amorphous Ga-Zn oxide (Ga:Zn = 1:2), Zn atom (bonded to 4 O; 3.63 Å from the defect) at an O vacancy holding two H (charge 0; as two H on metals; the missing O was bonded to 1 Ga and 3 Zn; nearest metals Ga at 1.7 Å, Zn at 2.2 Å, Zn at 2.4 Å, Zn at 2.5 Å and Zn at 3.3 Å); r²SCAN (remark: such values missed their lab check; a learned potential made the glass; includes a lasting rearrangement of the glass); ⁶⁷Zn quadrupolar coupling constant C_Q: -11.3 MHz; electric field gradient asymmetry parameter: 0.71
adsorbate-free α-Al₂O₃(11̄02), ordered monolayer of the alcohol C4H10O (R-OH → RO* + H*, R = butyl, H* on a surface anion), grafting density 2.74 molecules/nm², 2 per simulation cell; BEEF-vdW on rev-vdW-DF2 geometries (remark: not checked against measurements; protons moved, so the layer isn't quite the equation's product); average reaction energy per adsorbate (uncoated surface and gas as reference, negative = favourable): -1.62 eV
adsorbed CH₂CH₂OH on Ru(0001) bearing 1.3 preadsorbed 1,1,1,5,5,5-hexafluoroacetylacetonate (hfac) groups per nm², 1.59 nm² cell, hfac: hexafluoroacetylacetonate; r2SCAN+rVV10//rev-vdW-DF2 (remark: the same calculation in rev-vdW-DF2 missed its lab check on clean surfaces); formation energy taking CH₄(g), H₂O(g) and H₂(g) as reference states: 0.82 eV
InGaZnO₄ (amorphous), O atom (bonded to 1 Ga and 2 Zn; 3.88 Å from the defect) at an O vacancy with one H 2.7 Å away (charge -1; as H on metal; the missing O was bonded to 1 In and 3 Zn; the metals nearest to the vacant site are In at 1.4 Å, Zn at 2.2 Å, Zn at 2.4 Å, Zn at 3.0 Å and In at 3.2 Å); r²SCAN (remark: not checked against measurements; a learned potential made the glass; metals trap two of the electrons, and in HSE06 such forms are almost never as stable as charge +1; includes a lasting rearrangement of the glass; without the cell's charged background, about 0.2 eV higher per unit of positive charge; with the core hole its sign may differ); initial-state ΔBE(O 1s) vs. the O mean in the defect-free film: -0.51 eV; O 1s binding energy shift without final-state effects, relative to the same atom in the absence of the defect: -0.23 eV
Si, titanium at an interstitial site (Tiᵢ), charge 0, spin 1, about C3v symmetry, nucleus: Si with 4 Si at 2.36 Å, 5.96 Å from the atom with the most spin, mean of 3 alike; r2SCAN on HSE06 geometries (remark: the ground state is unsure); Voronoi spin population of the atom: 0.000 electrons
GaEt3 adsorbed on fluorinated β-Ga2O3(010), with 2.9 terminal F and 8.7 bridging F per nm², coverage 0.73 per nm², reacted: split into GaC4H10 (on F) and C2H5 (on Ga), 1 Ga-C bond opened; rev-vdW-DF2//r2SCAN+rVV10 (remark: not checked against measurements; the surface is metastable, as it has a lower form; other products may be lower); reactive chemisorption energy, gas-phase reference (negative = exothermic): -2.74 eV
GaAs, arsenic–copper complex (AsGa–CuGa), global-minimum configuration found for each charge state; r²SCAN; lowest eigenvalue of the elastic dipole tensor in charge state 0 (positive for lattice expansion): -0.8 eV; intermediate eigenvalue of the elastic dipole tensor in charge state 0 (positive for lattice expansion): -0.7 eV; highest principal component of the elastic dipole tensor, P_max (charge state 0, positive for expansion of the host): -0.5 eV
ordered Hf₀.₅Zr₀.₅O₂ (space group Pc), scandium–tantalum complex (ScHf–TaHf), polar orthorhombic phase, Hf and Zr in alternate (001) planes, charge +1, spin 1/2, about C1 symmetry, nucleus: O with 1 Hf at 2.02 Å, 1 Zr at 2.13 Å and 1 Sc at 2.15 Å, 2.68 Å from the atom with the most spin; DD-PBE0 on HSE06 geometries; ¹⁷O isotropic hyperfine coupling constant: -7.48 MHz; ¹⁷O dipolar hyperfine coupling T (A∥ = a_iso + 2T): -9.78 MHz; e²qQ/h for ¹⁷O: -0.79 MHz; Voronoi spin population of the atom: 0.056 electrons
AlN, germanium–oxygen complex (GeAl–ON), charge -1, spin 1/2, about C1 symmetry, nucleus: O with 3 Al at 1.77 to 1.84 Å, part of the defect, 2.59 Å from the atom with the most spin; DD-PBE0 on HSE06 geometries (remark: this charge is never the stable one); ¹⁷O isotropic hyperfine coupling constant: 3.49 MHz; ¹⁷O dipolar hyperfine coupling T (A∥ = a_iso + 2T): -3.66 MHz; e²qQ/h for ¹⁷O: 4.01 MHz; Voronoi spin population of the atom: 0.024 electrons
wurtzite BeO (space group P63mc), interstitial Ar; HSE (remark: the carriers may be the host's own; a lower state may be missing; the host's gap may be too narrow; this method missed its lab check); (2-/0) transition level above the valence band: 7.89 eV; (2-/0) transition level below the conduction band: 1.67 eV; (4-/2-) transition level above the valence band: 9.15 eV; (4-/2-) transition level below the conduction band: 0.42 eV
clean (111) surface of iridium, band of the antisymmetric C-H stretch of CH3 bonded to Ir (2 modes per cell) at the reacting site after the step GaMe3 → GaMe2* + Me*, cell covering 1.0 square nanometres; GGA-PBEsol (remark: such values missed their lab check in r2SCAN+rVV10; the product may have lower forms); mean harmonic wavenumber weighted by IR intensity: 3022 cm^-1
ferroelectric orthorhombic HfO₂, fluorine–titanium complex (FO–TiHf), charge -1, spin 1, on the O site with 3 Hf at a mean 2.10 Å, about C1 symmetry, nucleus: Hf with 7 O at 2.06 to 2.22 Å, 3.37 Å from the atom with the most spin; PBEsol on HSE06 geometries (remark: hardly checked against measurements for such a metal; the electron may be partly the host's own; the isotropic part lacks core polarization); ¹⁷⁷Hf isotropic hyperfine parameter a_iso: 6.43 MHz; ¹⁷⁷Hf dipolar HFC A_dip (A∥ = A_iso + 2A_dip): -0.29 MHz
ordered In₀.₂₅Al₀.₇₅P (space group P4̄3m), nickel at an interstitial site (Niᵢ), chemically ordered alloy; G0W0 from r2SCAN + r2SCAN relaxation energies (remark: a lower state may be missing; less sure for a partly filled d or f shell; the host's gap may be too narrow; not converged with the cell's size; not checked against measurements); (0/1+) donor level above the valence band: 1.04 eV
Ge(110) with every top Ge atom bearing a single H, etch step Br2(g) → Br (held as an anion, near the surface but with no covalent bond to it) + Br (on the site's own Ge and its neighbour Ge), with the surface's Ge-Ge parted (the first reaction of Br2 near the Ge-Ge back bond of (*Ge)(*GeH)2GeBr), simulation cell with a 1.36 nm² cross-section parallel to the surface; transition-state theory on r2SCAN+rVV10 (remark: this method missed its lab check on barriers; a lower path may exist; another bond may react more easily); log10 of the rate per vacant site in s⁻¹ for barrier crossing from the gas phase, 1 Torr and 25 °C: -5.5; log10 of the rate per vacant site in s⁻¹ for barrier crossing from the gas phase, 1 Torr and 250 °C: -2.3; log10 of the rate per vacant site in s⁻¹ for barrier crossing from the gas phase, 1 Torr and 600 °C: -0.4; log10 of the unimolecular rate constant in s⁻¹ at 25 °C, adsorbed state to transition state: -0.8; log10 of the unimolecular rate constant in s⁻¹ at 250 °C, adsorbed state to transition state: 4.9; log10 of the unimolecular rate constant in s⁻¹ at 600 °C, adsorbed state to transition state: 7.9
4H-SiC (space group P63mc), Ga on Si's site next to Ti on Si's site, 4H polytype, charge -1, on the Si site with 4 C at 1.89 to 1.90 Å and the Si site with 4 C at 1.88 to 1.89 Å; r²SCAN (remark: such values missed their lab check); initial-state shift in C 1s core-electron binding energy (ΔCEBE) from its perfect-crystal value, for a single atom 1.2 Å from the defect center: -1.01 eV; initial-state C 1s core-level binding energy shift relative to the pristine crystal, averaged over 2 atoms at 2.5 Å from the defect center (lower value of 2 inequivalent site types at that distance): -0.83 eV; initial-state ΔE_B(C 1s) w.r.t. perfect crystal (avg. of 2 atoms at r = 2.5 Å from defect center, higher-valued of 2 site types at this r): -0.74 eV; initial-state shift in Si 2p core-electron binding energy (ΔCEBE) from its perfect-crystal value, for a single atom 2.7 Å from the defect center: -0.50 eV; carbon 1s initial-state core-level shift (CLS) in binding energy with respect to the pristine crystal, for the one atom with the lower value among 2 inequivalent types 3.4 Å from the center of the defect: -0.77 eV; initial-state C 1s core-level shift (CLS, binding-energy scale) from pristine bulk for one atom in the shell 3.4 Å from the defect center, higher in value of the shell's 2 site classes: -0.69 eV
monoclinic ZrO₂, calcium–hydrogen complex (Ca(Zr)–Hᵢ), global-minimum configuration found for each charge state; HSE (remark: not checked against measurements); formation enthalpy change ΔH_f of the defect (q = -1, E_F = E_VBM) at -1.5% hydrostatic volumetric strain: 151 meV; formation enthalpy change ΔH_f of the defect (q = -1, E_F = E_VBM) at +1.5% hydrostatic volumetric strain: -144 meV; formation enthalpy change of the defect in charge state -1 with -2% equibiaxial strain in the (001) plane, Fermi energy at the valence-band edge: 414 meV; formation enthalpy change of the defect in charge state -1 with +2% equibiaxial strain in the (001) plane, Fermi energy at the valence-band edge: -339 meV; ΔE^f (q = -1, E_F = E_v, σ ∥ [100], ε = -1%): 102 meV; ΔE^f (q = -1, E_F = E_v, σ ∥ [100], ε = +1%): -105 meV
ZnTe (F-43m) with Ga on 1.56% of the Zn sites (2.8×10²⁰ cm⁻³), periodic array of neutral dopants, at the undoped r2SCAN+rVV10 lattice, no spin-orbit coupling; r²SCAN (remark: not checked against measurements; its carriers are neither clearly free nor bound); theoretical mean position of the majority-spin Ga s level in the band gap with respect to the valence band top: 1.57 eV; theoretical bottom of the majority-spin Ga s level in the gap above the valence band edge: 1.32 eV; theoretical top of the majority-spin Ga s level in the gap above the valence band edge: 1.63 eV; occupation of the in-gap Ga s level in the majority-spin channel: 97 %; fraction of the majority-spin Ga s in-gap state localized on Ga: 30 %
amorphous phase of In₂O₃, reaction In-O + CH3OH → In-OCH3 + H-O of one molecule with one In-O bond, for one 2.23 Å bond chosen for a low-energy transition state, attacked In bonded to 5 O, leaving O bonded to 4 In at 95°, 109° and 111° to that bond; rev-vdW-DF2 on r2SCAN+rVV10 geometries (remark: the same calculation in r2SCAN+rVV10 missed its lab check on reaction energies; a learned potential made the glass; other bonds change too; the search is unsure in glasses with a metal; the molecule falls apart with no barrier; includes a lasting rearrangement of the glass); reaction energy relative to the gas-phase molecule and the pristine glass (negative = exothermic): 2.12 eV
A-La₂O₃, chromium atom occupying a lanthanum lattice site (CrLa), μ_tot(q = -2) = 5 μB, μ_tot(q = -3) = 4 μB; HSE (remark: one charge is never the lowest (negative U); the spin is unsure; it has rearranged away from the named sites; such values missed their lab check); relaxation energy in charge state -2, from the equilibrium geometry of charge state -3: 0.90 eV; Huang-Rhys parameter for charge state -2, from the relaxed geometry of charge state -3: 54; effective vibrational energy ħΩ of the charge -2 state along the -2/-3 configuration coordinate: 12 meV; effective vibrational energy ħΩ of the charge -3 state along the -2/-3 configuration coordinate: 13 meV
orthorhombic Sb₂Se₃, boron at an interstitial site (Bᵢ); DD-RSH-CAM; shortest B–Se separation, defect charge +3: 2.05 Å; shortest B–Se separation, defect charge +1: 2.03 Å; shortest B–Se separation, defect charge -1: 2.03 Å
a-Ga-Zn-O (cation ratio Ga:Zn = 5:1), O atom (bonded to 3 Ga; 3.01 Å from the defect) at interstitial H (charge +1; as a hydroxyl; nearest metals Ga at 2.4 Å, Ga at 2.5 Å, Ga at 2.7 Å, Ga at 3.1 Å and Ga at 3.4 Å); LAK on r2SCAN geometries (remark: such values missed their lab check; a learned potential made the glass; includes a lasting rearrangement of the glass); ¹⁷O NMR quadrupolar coupling parameter C_Q: 6.03 MHz
Si₀.₅Ge₀.₅(100)(2×1) with one F per dimer atom, etch step F2(g) → F (on a further Ge) + F (on a further Si), with the surface's Ge-Si parted (the first reaction of F2 near the Si-Ge back bond of (*Ge)SiF3; once the site has reacted with 2 F2), near the site: one Ge atom starts bonded to Si at 2.36, Ge at 2.43, Ge at 2.44, Ge at 2.45 Å, 1.22 nm² cell; r2SCAN+rVV10 (remark: not checked against measurements; one random arrangement of the alloy); reactant adsorption energy before reaction (negative means binding): -0.16 eV; reaction energy ΔE_r from the isolated reactants to the product: -7.67 eV
oxygen vacancy with an added fluorine atom near the interface of monoclinic HfO₂(001) deposited on amorphous SiO₂, 0.5 Å from interface 2 in m-HfO₂; HSE (remark: one site in one model; a metastable level; includes a wider rearrangement of the stack; this method missed its lab check); E_t − E_V (0/-1, m-HfO₂): 3.78 eV
ZnTe (F-43m) with I on 3.12% of the Te sites (5.6×10²⁰ cm⁻³), periodic array of neutral dopants, at the undoped r2SCAN+rVV10 lattice, no spin-orbit coupling; r²SCAN (remark: the same calculation in HSE06 missed its lab check); theoretical shift in bandgap energy from the undoped to the doped crystal (host-like band edges): -0.006 eV